Simulation summary

With optB88-vdW, we obtain for the (001) facet of GeTiZr (I4/mmm) (22.3 Å slab) a WF of 2.9 eV.
With TM, we obtain for TiMn2S6 (C2/m) (remark: doubtful: it includes the strain energy of another functional's geometry) a ΔHf of -0.9 eV/atom.
Calculations on a neutral Cl vacancy in a sheet of AsSeCl (36-atom cell) with TASK yield a calculated max. energy gap near EF of 0.792 eV and a calculated HOMO-LUMO energy gap ΔEHL of 0.444 eV.
Calculations on B4Nb (C2/m) with HSE yield a volume per atom of 9 Å³/atom.
With r²SCAN, we obtain for Ge4MoV (Cmmm) a mass per unit volume of 8.187 g/cc, a mean nearest-neighbor separation of 2.655 Å, a mean Mo–neighbor distance (10 nearest neighbors) of 2.698 Å and a mean V–neighbor distance (10 nearest neighbors) of 2.694 Å.
Calculations on the (110) surface of BaGaTaO5 (C2/c) (10.7 Å film) with r²SCAN+D3(BJ) (remark: doubtful: it includes the strain energy of another functional's geometry) yield a surface energy per unit area of 0.8 J m⁻².
With PBEsol+D3, we obtain for Al2As8BiIn8Sb (Pm) (remark: doubtful: it includes the strain energy of another functional's geometry) a mixing energy relative to In4AlAs4Sb and In4AlAs4Bi in the R3m structure of 0.342 meV/atom.
Calculations on the (100) facet of RuSb2Y (P4/nmm) (13.0 Å slab) with HSE12s yield a WF of 4.0 eV.